## orthorhombic RbAuO2 [Cmcm]
GGA-PBEsol results
enthalpy of formation: -0.87 eV atom⁻¹

## monoclinic ordered Zn0.4Hg0.6S0.2Te0.8 [Cm]
HSE06 results
enthalpy of formation: -0.41 eV atom⁻¹